A Ta dopant on a Sb site in famatinite Cu3SbS4 (1 in 4) was studied in HSE06, where its density of electronic states g(E) within roughly 0.4 eV on either side of the Fermi level equals 0.023 states/eV per atom.
Ga5In4Zn in P1, No. 1 was studied in HISS (remark: doubtful), where its density of electronic states g(E) within roughly 0.4 eV on either side of the Fermi level equals 0.332 states/eV per atom.
A neutral missing Cu atom (site 3 of 3) in Cu3Ni in C2/m, No. 12 (32-atom cell) was studied in HISS, where its density of electronic states g(E) within roughly 0.4 eV on either side of the Fermi level equals 0.219 states/eV per atom.
Within PBEsol, Hf3PAs in Cmcm, No. 63 is found to have a density of electronic states g(E) within roughly 0.4 eV on either side of the Fermi level of 0.540 states/eV per atom.
ordered LaZn2Sn0.5Ge1.5 in P-4m2, No. 115 was studied in r²SCAN+D3(BJ)-ATM+SOC, where its density of electronic states g(E) within roughly 0.4 eV on either side of the Fermi level equals 0.373 states/eV per atom.
Within HSE06, a Te dopant on a P site in HfSc2P2 in P4/mbm, No. 127 (1 in 16) is found to have a density of electronic states g(E) within roughly 0.4 eV on either side of the Fermi level of 0.542 states/eV per atom.
A Pb dopant on a Pt site (next to 3 Al and 5 Ru) in Al4NiPt4Ru3 in Cm, No. 8 (1 in 12) was studied in HSE06, where its density of electronic states g(E) within roughly 0.4 eV on either side of the Fermi level equals 0.472 states/eV per atom.
A neutral Au-on-Sn antisite defect (site 2 of 3) in Bi3Sn3Cu5Au in P3m1, No. 156 (36-atom cell) was studied in r²SCAN+SOC, where its density of electronic states g(E) within roughly 0.4 eV on either side of the Fermi level equals 0.364 states/eV per atom.
Within HSE06, CeNiZn in P-62m is found to have a density of electronic states g(E) within roughly 0.4 eV on either side of the Fermi level of 0.788 states/eV per atom.
Within LDA, a neutral missing In atom (site 1 of 4) in In5ZnTe8 in C2, No. 5 (28-atom cell) is found to have a density of electronic states g(E) within roughly 0.4 eV on either side of the Fermi level of 0.286 states/eV per atom.
Within PBEsol, a neutral missing N atom (site 4 of 6) in VZr2Hf3N6 in P4mm, No. 99 (48-atom cell) (remark: not the ground state; doubtful) is found to have a density of electronic states g(E) within roughly 0.4 eV on either side of the Fermi level of 0.402 states/eV per atom, a spin polarisation near the Fermi level of 13.59 %, a total spin moment per cell of 1.992 μB and a maximum spin magnetic moment on a single atom of 1.308 μB.
In2AuTi in P4/mmm, No. 123 was studied in OFR2, where its density of electronic states g(E) within roughly 0.4 eV on either side of the Fermi level equals 0.553 states/eV per atom.
Within r2SCAN, a Ga dopant on a Ge site (site 2 of 4) in V5Ta5Ge6 in Amm2, No. 38 (1 in 12) is found to have a density of electronic states g(E) within roughly 0.4 eV on either side of the Fermi level of 0.583 states/eV per atom.
Within mBEEF, a neutral Pt-on-Nb antisite defect (site 2 of 2) in a sheet of Nb2SnPtS8 (36-atom cell) is found to have a density of electronic states g(E) within roughly 0.4 eV on either side of the Fermi level of 0.242 states/eV per atom.
A Hg dopant on an In site (site 2 of 3) in In8FeY2 in Cmmm, No. 65 (1 in 24) was studied in r2SCAN, where its density of electronic states g(E) within roughly 0.4 eV on either side of the Fermi level equals 0.427 states/eV per atom, its spin polarisation near the Fermi level equals -15.25 % and its maximum spin magnetic moment on a single atom equals 2.478 μB.
NiCoIr6 in C2/m, No. 12 was studied in PBEsol, where its density of electronic states g(E) within roughly 0.4 eV on either side of the Fermi level equals 1.174 states/eV per atom, its spin polarisation near the Fermi level equals -0.93 % and its maximum spin magnetic moment on a single atom equals 1.042 μB.